DFT results

Crystal	Space group	Case	Theory	Remark	Surface energy [J/m²]
Ti4Ru5Si	P4/mmm	(110) surface, 8.6 Å film	HSE06	doubtful: it includes the strain energy of another functional's geometry	2.7
FrHPo	Amm2	(010)-oriented surface, film 12.5 angstroms in thickness	SCAN	doubtful: it includes the strain energy of another functional's geometry	0.2
RbAgGaF6	C2	(100) surface, 5.7 Å film	SevenNet-0 (machine-learned potential)	doubtful	0.2
Pd2Ag7	P-31m	(0001) surface, 6.9 Å film	r²SCAN+SOC	doubtful: it includes the strain energy of another functional's geometry	1.0
PtPd4	I4/m	(110)-oriented surface, film 4.3 angstroms in thickness	MACE-MPA-0 (machine-learned potential)	-	1.6
TaAsO5	P4/n	(100)-oriented surface, film 13.3 angstroms in thickness	PBEsol	-	1.1
YCu4P2	P42/mnm	(001)-oriented surface, film 7.5 angstroms in thickness	PBEsol	-	1.4
Pt3AuZn4	P4/mmm	(110)-oriented surface, film 6.0 angstroms in thickness	HSE06	doubtful: it includes the strain energy of another functional's geometry	1.5
Ti5Sb3	I4/mcm	(101) surface, 12.0 Å film	r²SCAN+rVV10	-	1.2
Ir2NiCu2Al5	Amm2	(010)-oriented surface, film 4.2 angstroms in thickness	PBEsol	-	1.7
Mo2Co3Si4	Imm2	(010) surface, 17.3 Å film	PBEsol	-	2.5
VSiSb	P4/nmm	(100)-oriented surface, film 8.8 angstroms in thickness	HSE06	doubtful: it includes the strain energy of another functional's geometry	1.5